DFT results

According to DFT (r2SCAN), Ca2InSnN [P4/mmm] has a DOS(EF) of 0.30 per eV per atom.

At the r²SCAN+rVV10 level, MnH2Se2 [C2/m] shows a DOS(EF) of 0.087 per eV per atom.

According to DFT (r2SCAN), Au2Pd5Cr [I4/mmm] has a DOS(EF) of 0.86 per eV per atom.

According to DFT (r2SCAN), GaInMgY [Pmmm] has a DOS(EF) of 0.29 per eV per atom.

At the DFT (r2SCAN) level, ZnRh3W2 [P4/mmm] shows a DOS(EF) of 0.48 per eV per atom.

At the DFT (r2SCAN) level, Ga3Zn5Sr2 [P-4m2] shows a DOS(EF) of 0.43 per eV per atom.

According to r²SCAN+rVV10, AgBa4I2Br [P2/m] has a DOS(EF) of 0.51 per eV per atom.

At the DFT (r2SCAN) level, RhNi3 [C2/m] shows a DOS(EF) of 1.02 per eV per atom.

At the r²SCAN+rVV10 level, Rb2SrTlSb2 [Pmc21] shows a DOS(EF) of 0.16 per eV per atom.

At the DFT (r2SCAN) level, ZnRu2Si [Fm-3m] shows a DOS(EF) of 0.82 per eV per atom.

According to DFT (r2SCAN), Ga3CuPd4Y2 [P-4m2] has a DOS(EF) of 0.47 per eV per atom.

According to DFT (r2SCAN), Au5Sc [C2/m] has a DOS(EF) of 0.38 per eV per atom.

According to DFT (r2SCAN), Al12NiY4 [Im-3m] has a DOS(EF) of 0.28 per eV per atom.

According to DFT (r2SCAN), NiCeLaSe4 [P2_1/m] has a DOS(EF) of 0.47 per eV per atom.

According to DFT (r2SCAN), Y3Ni3Al8 [C2/m] has a DOS(EF) of 0.40 per eV per atom.

According to DFT (r2SCAN), Fe4GdSrC4 [P4/mmm] has a DOS(EF) of 0.44 per eV per atom.

According to DFT (r2SCAN), HfNiBaS3 [P2_1/m] has a DOS(EF) of 0.14 per eV per atom.

According to DFT (r2SCAN), CaPtZnGa2 [Imm2] has a DOS(EF) of 0.44 per eV per atom.

At the DFT (r2SCAN) level, Ti3Pd4Au2 [P-1] shows a DOS(EF) of 0.52 per eV per atom.

According to DFT (r2SCAN), CsOsTaO6 [Imma] has a DOS(EF) of 0.49 per eV per atom.

According to DFT (r2SCAN), Al2AuMn [P4/mmm] has a DOS(EF) of 0.31 per eV per atom.

According to DFT (r2SCAN), Au2Pd6Mg [C2/m] has a DOS(EF) of 0.83 per eV per atom.

At the r²SCAN+rVV10 level, Fr2KCu2Cl6 [C2/m] shows a DOS(EF) of 0.67 per eV per atom.

According to DFT (r2SCAN), InZnBa [P6_3/mmc] has a DOS(EF) of 0.25 per eV per atom.

According to DFT (r2SCAN), Os2KO6 [P-1] has a DOS(EF) of 0.28 per eV per atom.

At the DFT (r2SCAN) level, Pt5NiMn4 [Pmmm] shows a DOS(EF) of 0.47 per eV per atom.

At the DFT (r2SCAN) level, Mg2CuSi2 [C2/m] shows a DOS(EF) of 0.23 per eV per atom.

According to DFT (r2SCAN), CrTi2Ge6 [C222] has a DOS(EF) of 0.31 per eV per atom.

At the DFT (r2SCAN) level, LaCu2Si2 [I4/mmm] shows a DOS(EF) of 0.28 per eV per atom.

At the DFT (r2SCAN) level, Ti5AgSb3 [P63/mcm] shows a DOS(EF) of 0.58 per eV per atom.

According to DFT (r2SCAN), Au4CuCa2Ge3 [P-4m2] has a DOS(EF) of 0.33 per eV per atom.

According to DFT (r2SCAN), SrIrPdAl5 [Imm2] has a DOS(EF) of 0.40 per eV per atom.